First-principles data

r²SCAN+rVV10 gives perovskite CaTiO3 with 2 Nd for Ca and 2 Al for Ti in 8 formula units (one quasi-random cell, stress-free) (remark: not checked against measurements; the perovskite cell's tilts and polarity may come from its cation order) an energy measured from the phase-separated perovskites 0.75 CaTiO3 + 0.25 NdAlO3 of 49.0 meV per formula unit.